Calculations on S5 Se1 Zr3 (space group R3, #146) (-1% biaxial strain in the (0001) plane) with DFT (LDA) yield an energy relative to the unstrained cell of 2.321 meV/atom and a mean in-plane stress, positive in tension of -1.763 GPa.